DFT results

| formula | case | theory | remark | out-of-plane IR intensity per cell [km/mol] |
|---|---|---|---|---|
| SiO$_{2}$(101) (α-cristobalite, 4.9 single silanols/nm²) | band of the antisymmetric N-C stretch of CH3 bonded to N (mixed with the rock of CH3 bonded to N; one mode per cell) at the reacting site after the step O-H* + SiMe2(NMe2)2 → O-SiMe2(NMe2)* + HNMe2, 1.6 nm² cell | DFT-PBEsol | not checked against measurements; the product may have lower forms | 0.0 |